| formula | space group | system | measured | functional | remark | result |
|---|---|---|---|---|---|---|
| Cu | Fm-3m | +3% biaxial strain in the (110) plane, other dimensions held | - | EAM (force field) | - | ΔE vs. the undeformed cell 21.82 meV/atom; mean in-plane normal stress in the tension-positive convention 9.500 GPa |
| Al4As3P | #25 | biaxially strained by +2% in the (001) plane | - | DFT-PBE | - | cell volume per atom 23.3 Å^3/atom |
| HfN5Ta2Zr2 | #166 | - | - | PET-MAD-S 1.6 (machine-learned potential) | - | VRH shear modulus G 110.8 GPa; VRH-averaged elastic modulus E 288.2 GPa; C11 381.5 GPa; C12 151.5 GPa; C13 189.7 GPa; C33 340.8 GPa |
| Ag2Cl6LiSc | #225 | - | - | TASK | - | effective mass of electrons 0.49 m_e |
| LaO4PbSc | #107 | +1.5% [001] uniaxial strain | - | SevenNet-0 (machine-learned potential) | - | ΔE vs. the undeformed cell 0.245 meV/atom; σ (uniaxial, tension positive) 0.345 GPa |
| Na2O4Os | #189 | biaxially strained by -1.2% in the (0001) plane | - | DFT-PBE | - | ε_zz (z normal to the (0001) plane) 0.386 % |
| NiO6Si2Sr | #15 | at the lattice parameters of CaNiSi2O6 | - | DFT-PBE | - | magnetization M 0.20 μ_B/atom |
| B3InN3P | #25 | - | - | PET-OMat-S+D3(BJ) (machine-learned potential) | - | cell volume per atom 12.6 Å^3/atom |
| AlGaN2 | #156 | ordered P3m1 structure with 50% unlike-atom pairs | - | DFT-PBE | - | cell parameter a 3.172 Å; c-axis length 15.43 Å; crystallographic density D_x 4.623 g/cm³; mean nearest-neighbour (NN) spacing 1.922 Å |
| Nb2O5 (niobium pentoxide) | #59 | - | Nb2O5 (H, P2/m): highest zone-centre phonon 995 cm⁻¹ (298 K) | DFT-PBEsol | without LO-TO splitting | highest-frequency Γ mode without LO–TO splitting 964 cm^-1 |
| Al4CoMnNi4 | #99 | - | - | SevenNet-0 (machine-learned potential) | without LO-TO splitting | highest-frequency Γ mode without LO–TO splitting 326 cm^-1 |
| ZrWSe2Te2 | P3m1 | - | - | PBE+D3(BJ) | - | formation energy -0.59 eV/atom |
| Al2O6PbSn | #121 | - | - | PBE0 | - | calculated E_g 2.18 eV |
| C2Ge3Pb2Si3 | #160 | at the lattice parameters of Sn2Si3C2Ge3 | - | DFT-PBE | - | electronic density of states near the Fermi level (within about 0.2 eV) 0.196 states/eV per atom |
| InI (indium(I) iodide) | - | sheet, in-plane ε_xx = ε_yy = +0.8% | - | DFT-PBEsol | - | calculated E_g 1.91 eV |
| O6Pb2SnTi | #99 | -4.5% biaxial (001) strain at constant perpendicular cell length | - | DFT-PBEsol | - | ΔE vs. the undeformed cell 68.92 meV/atom; mean in-plane normal stress in the tension-positive convention -20.64 GPa |